Relaxed structures from a DFT study of Cu on Al's site in YAl3N4 (Cm)

They can include metastable forms and reference structures, such as a clean host or a free molecule. Learned potentials proposed many of the starting structures, and made any amorphous part.

A periodic cell (Al26CuN36Y9), relaxed in HSE06 with forces of up to 0.21 eV/Å left:
72
Lattice="0 -9.8123 0 9.1326 0 5.0285 -8.6343 -4.9061 5.0669" pbc="T T T"
Y 0.009 -9.814 0.013
N 0.157 -8.138 1.315
N 0.136 -4.907 1.335
N 0.158 -1.677 1.313
Al 1.881 -8.123 2.055
Al 1.845 -4.905 2.084
Al 1.881 -1.687 2.055
Al -1.359 -8.075 2.362
Al -1.357 -1.739 2.362
Al -1.343 -4.907 2.452
N -1.148 -9.813 3.171
N 4.686 -8.17 3.439
N 4.687 -1.643 3.441
N -1.238 -6.539 3.46
N 4.712 -4.906 3.462
N -1.237 -3.276 3.46
N 1.321 -8.042 3.889
N 1.319 -1.762 3.89
N -4.456 -9.811 4.024
N 7.207 -9.81 3.975
N 7.18 -6.565 4.005
N -4.608 -6.526 3.988
N 1.267 -4.902 3.959
N -4.607 -3.284 3.988
N 7.18 -3.245 4.006
Cu 0.574 -9.809 4.092
Al -5.441 -11.427 4.506
Al -5.442 -8.195 4.507
Al 6.299 -8.183 4.476
Al 0.391 -6.519 4.477
Al -5.516 -4.905 4.494
Al 6.316 -4.906 4.498
Al 0.391 -3.289 4.478
Al 6.3 -1.627 4.476
Y -2.428 -9.812 5.04
Y 3.197 -4.911 5.042
Y -2.703 -13.075 5.091
Y 3.186 -11.439 5.057
Y 3.186 -8.186 5.057
Y -2.704 -6.548 5.093
N -2.556 -11.406 6.401
N 3.361 -9.814 6.417
N -2.556 -8.218 6.402
N 3.359 -6.538 6.386
N -2.566 -4.905 6.427
N 3.36 -3.278 6.384
N -5.79 -11.422 6.516
N -5.79 -8.2 6.518
N 6.009 -8.165 6.51
N -5.831 -4.905 6.527
N 6.022 -4.905 6.523
N 6.012 -1.647 6.51
N 0.106 -6.546 6.55
N 0.106 -3.265 6.551
N 0.069 -9.811 6.858
Al 5.055 -6.527 7.146
Al 5.055 -3.284 7.146
Al -0.863 -11.435 7.217
Al 5.067 -9.812 7.153
Al -0.862 -8.188 7.217
Al -0.853 -4.905 7.17
Al -4.038 -11.422 7.518
Al 1.869 -9.814 7.537
Al -4.038 -8.204 7.517
Al 1.903 -6.548 7.525
Al -4.06 -4.907 7.529
Al 1.904 -3.266 7.525
N 2.088 -11.45 8.518
N 2.088 -8.178 8.518
N 1.998 -4.907 8.508
Y 0.527 -11.424 10.045
Y 0.526 -8.202 10.044

A periodic cell (Al26CuN36Y9, charge +4), relaxed in DD-RSH-CAM with forces of up to 0.66 eV/Å left:
72
Lattice="0 -9.8123 0 9.1326 0 5.0285 -8.6343 -4.9061 5.0669" pbc="T T T"
Y -0.023 -9.848 0.084
N 0.173 -8.146 1.296
N 0.146 -4.874 1.263
N 0.351 -1.656 1.562
Al 2.15 -1.61 1.657
Al 1.933 -8.129 1.999
Al 1.852 -4.899 2.015
Al -1.429 -8.099 2.288
Al -1.355 -4.923 2.357
Al -1.323 -1.726 2.444
N -1.61 -9.82 3.118
N 4.746 -8.171 3.387
N -1.19 -6.541 3.359
N 4.727 -4.932 3.385
N -1.207 -3.336 3.494
N 4.547 -1.645 3.479
Cu 0.208 -9.432 3.684
N 1.518 -8.058 3.832
N -4.676 -3.305 3.841
N -4.714 -9.836 3.89
N -4.569 -6.523 3.95
N 1.311 -4.941 3.912
N 7.173 -3.247 3.995
N 7.175 -0.054 3.991
Al 0.457 -6.623 4.281
Al -5.511 -4.915 4.384
Al 6.309 -4.93 4.433
Al -5.494 -11.56 4.541
Al 6.288 -8.217 4.497
Al -5.432 -8.111 4.498
Al 6.205 -1.66 4.531
Al 0.132 -3.782 4.66
Y 2.878 -11.398 4.987
Y -2.749 -9.814 4.989
Y -2.641 -6.527 5.005
Y 3.242 -4.933 4.999
Y -2.837 -3.338 4.982
Y 3.314 -8.202 5.063
Y -8.597 -8.121 5.053
N 0.608 -10.106 5.865
N 3.307 -3.206 6.248
N -2.591 -11.485 6.301
N 3.607 -9.955 6.287
N -2.576 -8.174 6.367
N 5.99 -8.124 6.408
N 3.341 -6.535 6.382
N -5.699 -4.858 6.408
N -2.498 -4.91 6.398
N 6.006 -4.915 6.444
N -5.777 -11.428 6.466
N -5.721 -8.198 6.463
N 0.097 -3.371 6.54
N 6.123 -1.757 6.462
N 0.1 -6.571 6.58
N 0.094 -9.545 6.656
Al 5.031 -3.265 7.009
Al 5.361 -9.875 7.063
Al 5.047 -6.522 7.089
Al -0.852 -5.011 7.226
Al -1.2 -12.011 7.276
Al -1.085 -7.838 7.3
Al -4.059 -11.45 7.48
Al -4.033 -8.196 7.526
Al 1.893 -6.572 7.499
Al -3.986 -4.906 7.52
Al 1.986 -3.307 7.54
Al 2.766 -9.851 7.884
N 2.101 -11.477 8.477
N 2.101 -8.21 8.511
N 1.955 -4.942 8.518
N -1.435 -11.518 9.011
Y 0.544 -11.429 10.003

A periodic cell (Al26CuN36Y9), relaxed in DD-RSH-CAM with forces of up to 0.27 eV/Å left:
72
Lattice="0 -9.8123 0 9.1326 0 5.0285 -8.6343 -4.9061 5.0669" pbc="T T T"
N 0.17 -8.126 1.269
N 0.148 -4.906 1.333
N 0.172 -1.689 1.27
Al 1.879 -8.11 1.999
Al 1.881 -1.701 2
Al 1.852 -4.904 2.081
Al -1.304 -8.11 2.383
Al -1.332 -4.904 2.446
Al -1.304 -1.702 2.381
N -1.134 -9.812 3.253
N -1.224 -6.535 3.449
N 4.67 -8.177 3.462
N 4.708 -4.907 3.459
N -1.221 -3.274 3.452
N 4.672 -1.633 3.462
Cu 0.611 -9.809 3.939
N 1.261 -8.069 3.851
N 1.257 -1.735 3.853
N -4.502 -9.812 4.012
N 7.195 -9.812 3.975
N 7.147 -6.574 4.019
N -4.597 -6.528 3.986
N 1.292 -4.904 3.968
N -4.597 -3.281 3.987
N 7.149 -3.236 4.018
Al -5.448 -11.438 4.507
Al -5.448 -8.187 4.506
Al 6.288 -8.19 4.495
Al 0.376 -6.502 4.477
Al -5.499 -4.906 4.484
Al 6.301 -4.905 4.496
Al 0.38 -3.309 4.48
Al 6.289 -1.623 4.496
Y -2.516 -9.81 5.042
Y -2.694 -13.089 5.085
Y 3.16 -11.446 5.055
Y 3.159 -8.191 5.058
Y -2.693 -6.541 5.085
Y 3.22 -4.897 5.054
N -2.55 -11.428 6.405
N 3.351 -9.817 6.406
N -2.554 -8.198 6.409
N 3.369 -6.552 6.377
N -2.571 -4.908 6.43
N 3.371 -3.26 6.382
N -5.775 -11.422 6.527
N -5.775 -8.201 6.525
N 6.032 -8.179 6.533
N 0.11 -6.549 6.547
N -5.83 -4.906 6.523
N 6.02 -4.907 6.527
N 0.108 -3.263 6.549
N 6.032 -1.631 6.534
N 0.075 -9.812 6.999
Al 5.065 -9.81 7.149
Al 5.065 -6.543 7.146
Al 5.069 -3.269 7.147
Al -0.879 -11.426 7.238
Al -0.879 -8.197 7.236
Al -0.864 -4.907 7.173
Al -4.021 -11.432 7.527
Al -4.024 -8.193 7.531
Al 1.919 -6.548 7.527
Al -4.057 -4.905 7.536
Al 1.918 -3.265 7.527
Al 1.883 -9.813 7.574
N 2.097 -11.465 8.53
N 2.097 -8.162 8.528
N 2.021 -4.906 8.496
Y 0.506 -11.409 10.024
Y 0.506 -8.213 10.023
Y 0.506 -4.911 10.085

A periodic cell (Al26CuN36Y9), relaxed in DD-RSH-CAM with forces of up to 0.12 eV/Å left:
72
Lattice="0 -9.8123 0 9.1326 0 5.0285 -8.6343 -4.9061 5.0669" pbc="T T T"
Y 0.015 -9.812 0.036
N 0.143 -8.146 1.347
N 0.131 -4.908 1.329
N 0.144 -1.668 1.344
Al 1.881 -8.12 2.081
Al 1.841 -4.904 2.078
Al 1.88 -1.689 2.08
Al -1.396 -8.066 2.349
Al -1.394 -1.748 2.348
Al -1.341 -4.907 2.455
N -1.186 -9.813 3.154
N 4.709 -8.171 3.422
N -1.241 -6.545 3.45
N -1.24 -3.269 3.45
N 4.71 -1.642 3.421
N 4.71 -4.907 3.465
N 1.373 -8.022 3.909
N 1.253 -4.904 3.944
N 1.371 -1.782 3.909
N -4.472 -9.811 4.017
N 7.22 -9.811 3.978
N 7.194 -6.556 3.998
N -4.607 -6.526 3.991
N -4.606 -3.283 3.991
N 7.194 -3.253 3.998
Cu 0.574 -9.809 4.219
Al -5.452 -11.432 4.504
Al -5.452 -8.19 4.504
Al 6.312 -8.177 4.455
Al 0.397 -6.528 4.459
Al -5.514 -4.905 4.501
Al 6.314 -4.905 4.496
Al 0.398 -3.28 4.458
Al 6.312 -1.633 4.455
Y -2.45 -9.812 5.021
Y 3.173 -4.906 5.031
Y -2.7 -13.082 5.091
Y 3.235 -8.168 5.065
Y -2.7 -6.543 5.092
Y 3.236 -1.649 5.063
N -2.557 -11.396 6.391
N 3.357 -9.814 6.413
N -2.558 -8.23 6.392
N 3.352 -6.52 6.391
N -2.557 -4.906 6.422
N 3.352 -3.295 6.391
N -5.796 -11.424 6.516
N -5.796 -8.197 6.516
N 5.989 -8.153 6.494
N -5.832 -4.905 6.537
N 6.023 -4.905 6.527
N 5.99 -1.657 6.494
N 0.1 -6.547 6.553
N 0.1 -3.263 6.553
N 0.079 -9.811 6.831
Al 5.04 -6.517 7.146
Al 5.041 -3.294 7.146
Al -0.863 -11.426 7.207
Al 5.059 -9.811 7.15
Al -0.863 -8.197 7.207
Al -0.849 -4.905 7.169
Al -4.032 -11.421 7.513
Al 1.874 -9.814 7.532
Al -4.033 -8.206 7.514
Al 1.901 -6.545 7.525
Al -4.049 -4.906 7.518
Al 1.9 -3.27 7.525
N 2.08 -11.453 8.521
N 2.079 -8.175 8.521
N 2.001 -4.907 8.518
Y 0.532 -11.439 10.056
Y 0.532 -8.19 10.056
